Simulation summary

Tl3Y2LaS3TeSe2 (#8) by MACE-MPA-0 (machine-learned potential) → formation energy per atom -1.41 eV atom⁻¹
ZnSr2O3 (#62), +2% biaxial strain parallel to (100) by GGA-PBEsol → calculated lowest direct band-gap energy E_dir 2.530 eV
Hf3PdAg2 (P4/mmm) by r²SCAN → ρλ along the c-axis 13.17 10⁻¹⁶ Ω m²
MgRbK3As2 (#160) by r²SCAN → density 2.230 g cm⁻³, average nearest-neighbor distance 2.997 Å, cell length a 5.936 Å, length of lattice vector c 27.60 Å, average Mg-site bond length (2 nearest neighbors) 2.458 Å
Tl2HSBr (#11) by GGA-PBEsol → volume 25.3 Å3/atom
SnHfSe3Te (#156) by HSE → calculated band gap 0.00 eV
ordered In0.8Ga0.2Sb (#44) by PET-OMat-S (machine-learned potential) → bulk elastic modulus 39 GPa
Sr2Mg2PdPtSi4 (C222), +2.25% biaxial strain in the (100) plane by HSE (remark: without LO-TO splitting) → ω_max(Γ) 371 1/cm
GaAlIn2P2Sb2 (#8), biaxially strained by -2.4% in the (010) plane, cell otherwise fixed by PET-MAD-S 1.6 (machine-learned potential) → frequency of the lowest Γ-point optical mode (negative values denote imaginary frequencies) 41.21 1/cm
silver tantalate (AgTaO3) (#148) by r²SCAN+D3(BJ) → calculated lowest direct band-gap energy E_dir 2.779 eV
Ga3V2Ti (#65), -2.4% strain applied along the [010] axis by GGA-PBEsol → volume 13.9 Å3/atom
strontium arsenide (Sr3As2) (#164) by LDA → reciprocal of the direction-averaged inverse hole effective mass 0.240 m₀, polycrystalline shear modulus in the Voigt-Reuss-Hill approximation 19.76 GPa, polycrystalline Young's modulus (Hill) 51.06 GPa, C11 73.53 GPa, C12 34.62 GPa
GaAgSc (#38) by HSE → volume 18.7 Å3/atom
GaNiLu (#187), at the lattice parameters of LaNiGa by AM05 → total magnetic moment per atom 0.00 μB per atom
BaPt2In (R-3m) by GGA-PBEsol → volume 25.2 Å3/atom
Sn3Se4Te2 (#164) by r²SCAN+D3(BJ) → cell length a 3.918 Å, length of lattice vector c 19.13 Å, density 6.053 g cm⁻³, average nearest-neighbor distance 2.777 Å, smallest first-neighbour distance of tin 2.739 Å, first-shell Sn bond distance (max.) 2.903 Å
Cd2GeSiSb4 (#82) by PET-MAD-S 1.6 (machine-learned potential) → bulk elastic modulus 48 GPa
LiHg2BSe4 (I-4), -3% biaxial strain in the (001) plane by GGA-PBEsol → frequency of the lowest Γ-point optical mode (negative values denote imaginary frequencies) 27.37 1/cm
Heusler Pd2LiSi by GGA-PBEsol → density of states within about 0.2 eV of the Fermi energy 0.422 states/eV per atom, ⟨vF⟩ 7.560 10⁵ m/s
infinite-layer CuCaO2, +1% strain applied along the [100] axis by rev-vdW-DF2 → density of states within about 0.2 eV of the Fermi energy 0.182 states/eV per atom, ⟨vF⟩ 6.597 10⁵ m/s, total energy per atom referenced to zero strain 0.828 meV per atom, uniaxial stress (tension positive) 2.191 GPa
InSrBa2 (#123) by HSE → C13 9.55 GPa, C33 17.87 GPa, C44 11.35 GPa, polycrystalline Poisson's ratio ν (Hill average) 0.210, polycrystalline longitudinal sound velocity 2.624 km s⁻¹, transverse elastic wave velocity in the polycrystal 1.589 km s⁻¹
Nb2SrBa3O9 (#164), +3% strain applied along the [11-20] axis by r²SCAN → total energy per atom referenced to zero strain 6.461 meV per atom, uniaxial stress (tension positive) 4.365 GPa
PtRhO2 (#166) by r²SCAN (remark: doubtful: two programs disagree under PBEsol) → length of lattice vector c 18.27 Å
ordered Mg0.5Cd0.5Te (#160) by GGA-PBEsol (remark: without LO-TO splitting) → ω_max(Γ) 249 1/cm
Al2Ga4As3P3 (#156) by HISS → calculated lowest direct band-gap energy E_dir 2.230 eV, reciprocal of the direction-averaged inverse hole effective mass 0.282 m₀
CdSbP (#5), +0.5% strain applied along the [100] axis by MACE-MPA-0 (machine-learned potential) → volume 27.9 Å3/atom
Pd3ScZn2 (#123) by GGA-PBEsol (remark: doubtful) → Drude plasma energy ħω_p along the c axis 2.903 eV, ρλ along the c-axis 35.23 10⁻¹⁶ Ω m²
ZnLaMg2P3 (#194) by HSE → θD from elastic constants 388.4 K
calcium metagermanate perovskite (#62), -1.5% biaxial strain parallel to (100) by r²SCAN → calculated lowest direct band-gap energy E_dir 3.228 eV
wurtzite magnesium selenide (#186), +2% biaxial strain parallel to (0001) by G0W0+BSE → refractive index at 589 nm including excitonic effects 2.219 [observed: unstrained MgSe (phase not stated): refractive index = 2.44 (at 589 nm)]
YBrCl2 (#1) by PET-OMAD-S+D3(BJ) (machine-learned potential) → volume 29.5 Å3/atom
Ag2ZrCl6 (R-3) by r²SCAN → static εr 12.3